Calculated properties

When ClPo in C2/m, No. 12 is calculated with HLE17 (remark: doubtful), the hole mass (harmonic mean over directions) is 1.542 m_e.

When FH2RbSr in P4/mmm, No. 123 is calculated with r²SCAN+D3(BJ), the hole mass (harmonic mean over directions) is 0.858 m_e.

When LuO3Sc in P-6m2, No. 187 is calculated with PBEsol, the hole mass (harmonic mean over directions) is 1.941 m_e, the shear modulus (Hill average) is 60.24 GPa, the Young's modulus (Hill average) is 157.5 GPa, the elastic constant C11 is 198.1 GPa and the elastic constant C12 is 110.1 GPa.

When IKO6Pt in P312, No. 149 is calculated with PBEsol (remark: doubtful: two programs disagree under PBEsol), the hole mass (harmonic mean over directions) is 5.604 m_e.

We ran r²SCAN+D3(BJ) on AsCa2Na2P in P-4m2, No. 115 (remark: doubtful) and found that its hole mass (harmonic mean over directions) is 2.414 m_e.

When BaSn2Te3 in P-3m1, No. 164 is calculated with BLYP, the hole mass (harmonic mean over directions) is 0.235 m_e.

We ran LDA on AlGaSe3 in Cc, No. 9 and found that its hole mass (harmonic mean over directions) is 1.016 m_e.

When Cl6Cs2HgSn in R-3, No. 148 is calculated with r2SCAN, the hole mass (harmonic mean over directions) is 0.510 m_e, the shear modulus (Hill average) is 9.01 GPa, the Young's modulus (Hill average) is 24.54 GPa, the elastic constant C11 is 41.12 GPa and the elastic constant C12 is 25.03 GPa.

We ran WC on LiO2Tl in P3m1, No. 156 and found that its hole mass (harmonic mean over directions) is 1.062 m_e.

We ran r²SCAN+D3(BJ)-ATM on Mg2O5Te in Cmcm, No. 63 and found that its hole mass (harmonic mean over directions) is 2.324 m_e.

When Al2SSe2 in Cm, No. 8 is calculated with PBEsol+D3 (remark: doubtful), the hole mass (harmonic mean over directions) is 0.851 m_e.

We ran PBEsol+D3(BJ) on CdLi2S4Sn in I-42m, No. 121 and found that its hole mass (harmonic mean over directions) is 0.533 m_e.

We ran rVV10 on Br5IK2Th in Cm, No. 8 (remark: doubtful) and found that its hole mass (harmonic mean over directions) is 1.713 m_e.

When Al2As5Ga4P in Pmm2, No. 25 is calculated with PBEsol, the hole mass (harmonic mean over directions) is 0.172 m_e, the shear modulus (Hill average) is 43.21 GPa, the Young's modulus (Hill average) is 108.2 GPa, the highest zone-centre vibration of the computed cell is 409.5 cm⁻¹, the Poisson's ratio (Hill average) is 0.253 and the Vickers hardness (empirical estimate) is 6.525 GPa.

We ran revTPSS on Al6As2PSb3 in P3m1, No. 156 and found that its hole mass (harmonic mean over directions) is 0.288 m_e.

We ran LDA on Mg2LiCuV2O8 in Amm2 (remark: doubtful) and found that its hole mass (harmonic mean over directions) is 2.611 m_e.

When As4BeMgSi2 in I-4, No. 82 is calculated with TM, the hole mass (harmonic mean over directions) is 0.272 m_e.

We ran r2SCAN on Ag2AlGaS4 in I-4, No. 82 and found that its hole mass (harmonic mean over directions) is 0.758 m_e.

When Ca3S2Te in P-3m1, No. 164 is calculated with r2SCAN, the hole mass (harmonic mean over directions) is 0.483 m_e.

We ran optB86b-vdW on RaS2 in C2/c, No. 15 (remark: doubtful) and found that its hole mass (harmonic mean over directions) is 1.799 m_e.

We ran PBEsol on Cs2F6KNa3 in C2, No. 5 (remark: doubtful) and found that its hole mass (harmonic mean over directions) is 2.275 m_e.

We ran WC on F6LuRh in R-3, No. 148 (remark: doubtful) and found that its hole mass (harmonic mean over directions) is 4.437 m_e.

We ran LDA on C6PbSi5 in P-4m2, No. 115 (remark: doubtful) and found that its hole mass (harmonic mean over directions) is 0.851 m_e.

When La2O4SeTeY2 in Amm2, No. 38 is calculated with TM, the hole mass (harmonic mean over directions) is 0.568 m_e and the energy of mixing from LaYO2Te and LaYO2Se in the I4mm structure is 6.982 meV/atom.

When AgCd2GaSe4 in I-4, No. 82 is calculated with PBEsol (remark: doubtful: the gap is so narrow that the bands may be inverted), the hole mass (harmonic mean over directions) is 0.085 m_e.

When GeMgO4Rb2 in I-4, No. 82 is calculated with r²SCAN+D3(BJ)-ATM, the hole mass (harmonic mean over directions) is 2.456 m_e and the highest zone-centre vibration of the computed cell is 813.2 cm⁻¹.

When AlGa3P2Sb2 in Cmm2, No. 35 is calculated with PBEsol (remark: doubtful: the gap is so narrow that the bands may be inverted), the hole mass (harmonic mean over directions) is 0.109 m_e.

We ran rSCAN on K2BeGeTe4 in I-4 and found that its hole mass (harmonic mean over directions) is 0.476 m_e.

When K3NaO10Se4 in Pm, No. 6 is calculated with PBEsol (remark: doubtful), the hole mass (harmonic mean over directions) is 6.569 m_e.

We ran r²SCAN+D3(BJ)-ATM on As3In5P2 in C2, No. 5 and found that its hole mass (harmonic mean over directions) is 0.083 m_e.

We ran r²SCAN+D3(BJ) on AgCCsSi in Ama2, No. 40 (remark: doubtful: it relaxed to a cell whose proportions differ from the given one's by over 8%) and found that its hole mass (harmonic mean over directions) is 1.612 m_e, its highest zone-centre vibration of the computed cell is 1221 cm⁻¹ and its energy of mixing from CsAgC2 and CsAgSi2 in the P42/mmc structure is 253.4 meV/atom.

When aluminum orthoniobate in Cmmm, No. 65 is calculated with LDA, the hole mass (harmonic mean over directions) is 1.636 m_e.